DFT results

When a Si atom (bonded to 2 O at 1.64 to 1.92 Å and 2 Si at 2.35 to 2.38 Å; 4.1 Å from the defect's centre; 0.9 Å into the Si from the interface) at a Si vacancy (charge 0; 0.6 Å into the Si from the interface) in a stack of SiO2 on Si(001) (model 3) is calculated with r2SCAN ΔSCF on HSE06 geometries (remark: atoms' shifts narrowly missed their lab check; one small model of the interface; includes a wider rearrangement of the stack; atoms move off their sites; the frozen core made Si's shifts 12% too large in test molecules), the ΔEB(Si 2p) referenced to the mean EB inside the Si without the defect is 2.18 eV.